formula & system & theory & remark & result \\
\hline
Ti in place of one Si atom in the top plane of the Si/Ti-terminated C54-TiSi2(131) surface & indexed with a < b < c & rev-vdW-DF2 & this method missed its lab check on pure metals & ΔE$_{sub}$ (Ti from Ti(s), Si to Si(s)) 0.91 eV; segregation energy ΔE$_{seg}$ referenced to a like site 4.6 Å beneath the surface (negative values favour this site) 0.11 eV \\
substitutional Sn at a top-layer Al site of the Al/Co-terminated CoAl(110) surface & - & rev-vdW-DF2 & this method missed its lab check on pure metals; run without spin, though it may be magnetic & substitutional defect formation energy with chemical potentials from solid α-Sn and solid Al -0.08 eV; segregation energy ΔE$_{seg}$ referenced to a like site 4.1 Å beneath the surface (negative values favour this site) -1.97 eV \\
one rhodium atom incorporated on the nickel sublattice of NiSi at 4.0 Å below the Ni/Si-terminated (111) face & lattice constants ordered b < a < c & rev-vdW-DF2 & this method missed its lab check on pure metals & E$_{sub}$ (Rh from Rh(s), Ni to FM Ni(s)) -0.44 eV \\
single Pt-for-Ir substitution 2.3 Å under the mixed Al–Ir termination of IrAl(110) & - & rev-vdW-DF2 & this method missed its lab check on pure metals & ΔE$_{sub}$ (Pt from Pt(s), Ir to Ir(s)) -0.16 eV; segregation energy ΔE$_{seg}$ referenced to a like site 4.4 Å beneath the surface (negative values favour this site) -0.34 eV \\
P in place of one Ru atom 0.8 Å below the stepped Ru(10-15) surface & - & BEEF-vdW on rescaled rev-vdW-DF2 geometries & the same calculation in rev-vdW-DF2 missed its lab check on pure metals & ΔE for host + PH$_3$(g) → host with P in place of one Ru + 3/2 H$_2$(g) + Ru(s) -1.36 eV; segregation energy ΔE$_{seg}$ referenced to a like site 3.9 Å beneath the surface (negative values favour this site) -1.67 eV \\
S substituting for one Co atom 4.0 Å beneath the (0001) surface of ferromagnetic Co & - & r2SCAN+rVV10 on rescaled rev-vdW-DF2 geometries & the same calculation in rev-vdW-DF2 missed its lab check on pure metals & energy of substituting sulfur from gaseous H$_2$S less H$_2$ for cobalt, with the removed atom going to ferromagnetic solid cobalt 0.70 eV \\
substitutional Cl impurity at a lattice site 0.7 Å beneath the (111) surface of Mo & Cl moves off-site on relaxation & rev-vdW-DF2 & this method missed its lab check on pure metals & Cl-for-Mo substitutional energy with μ(Cl) = E(HCl, gas) − ½E(H$_2$, gas) and μ(Mo) = E(solid Mo) per atom -0.89 eV; segregation energy ΔE$_{seg}$ referenced to a like site 5.2 Å beneath the surface (negative values favour this site) -4.75 eV \\
single Ga-for-Si substitution 3.0 Å under the mixed Co–Si termination of CoSi(100) & - & RPBE on rescaled rev-vdW-DF2 geometries & the same calculation in rev-vdW-DF2 missed its lab check on pure metals; the clean slab may be magnetic & ΔE for host + GaH$_3$(g) → host with Ga in place of one Si + 3/2 H$_2$(g) + Si(s) -0.36 eV \\
substitutional Ta impurity at a lattice site 1.5 Å beneath the (100) surface of W & - & r2SCAN+rVV10 on rescaled rev-vdW-DF2 geometries & the same calculation in rev-vdW-DF2 missed its lab check on pure metals & ΔE$_{sub}$ (Ta from Ta(s), W to W(s)) -0.29 eV; segregation energy ΔE$_{seg}$ referenced to a like site 4.6 Å beneath the surface (negative values favour this site) 0.01 eV \\
single Zn_Al defect 5.4 Å beneath the Al-terminated Al$_3$Ti(110) surface & - & BEEF-vdW on rescaled rev-vdW-DF2 geometries & the same calculation in rev-vdW-DF2 missed its lab check on pure metals & ΔE$_{sub}$ (Zn from Zn(s), Al to Al(s)) 0.55 eV \\
single O-for-Ni substitution 0.2 Å under the mixed Al–Ni termination of NiAl(110) & O moves off-site on relaxation & BEEF-vdW on rescaled rev-vdW-DF2 geometries & the same calculation in rev-vdW-DF2 missed its lab check on pure metals; metastable, as the impurity lies lower away from the site & energy of substituting oxygen from gaseous H$_2$O less H$_2$ for nickel, with the removed atom going to ferromagnetic solid nickel 0.46 eV; segregation energy ΔE$_{seg}$ referenced to a like site 4.2 Å beneath the surface (negative values favour this site) -1.02 eV \\
P replacing one Rh atom at a depth of 0.5 Å in Si-terminated RhSi(011) (MnP structure) & phosphorus atom shifts off its nominal site on relaxing, crystal axes b < a < c & BEEF-vdW on rescaled rev-vdW-DF2 geometries & the same calculation in rev-vdW-DF2 missed its lab check on pure metals & ΔE for host + PH$_3$(g) → host with P in place of one Rh + 3/2 H$_2$(g) + Rh(s) 1.47 eV \\
N in place of one Al atom 4.3 Å below the Al/Rh-terminated RhAl(110) surface & N relaxes off the site & RPBE on rescaled rev-vdW-DF2 geometries & the same calculation in rev-vdW-DF2 missed its lab check on pure metals & ΔE for host + NH$_3$(g) → host with N in place of one Al + 3/2 H$_2$(g) + Al(s) 6.03 eV \\
substitutional Ni impurity at a lattice site 4.3 Å beneath the (111) surface of Rh & - & BEEF-vdW on rescaled rev-vdW-DF2 geometries & the same calculation in rev-vdW-DF2 missed its lab check on pure metals & substitution energy relative to bulk Rh and ferromagnetic bulk Ni 0.27 eV \\
single F_Si defect 3.0 Å beneath the Si-terminated NiSi$_2$(111) surface & F moves off-site on relaxation & BEEF-vdW on rescaled rev-vdW-DF2 geometries & the same calculation in rev-vdW-DF2 missed its lab check on pure metals & F-for-Si substitutional energy with μ(F) = E(HF, gas) − ½E(H$_2$, gas) and μ(Si) = E(solid Si) per atom 1.38 eV; segregation energy ΔE$_{seg}$ referenced to a like site 4.6 Å beneath the surface (negative values favour this site) -0.31 eV \\
Si in place of one Ti atom 5.1 Å below the Si/Ti-terminated Ti5Si3(0001) surface & Si relaxes off the site & r2SCAN+rVV10 on rescaled rev-vdW-DF2 geometries & the same calculation in rev-vdW-DF2 missed its lab check on pure metals; the slab may have a lower magnetic state & ΔE$_{sub}$ (Si from Si(s), Ti to Ti(s)) 2.50 eV \\